GaAs (gallium arsenide) (F-43m), [100] tensile test under a steady hydrostatic tensile preload of 2 GPa, otherwise free to deform, stress and strain zeroed after preloading
functional: r²SCAN
Ga-As bond length (most elongated bond of this type) under a tensile strain of 27.5%: 2.671 Å
Ga-As bond length (most elongated bond of this type) under a tensile strain of 30%: 2.692 Å
Ga-As bond length (most elongated bond of this type) under a tensile strain of 32.5%: 2.713 Å
Ga-As bond length (most elongated bond of this type) under a tensile strain of 35%: 2.732 Å
Ga-As bond length (most elongated bond of this type) under a tensile strain of 37.5%: 2.745 Å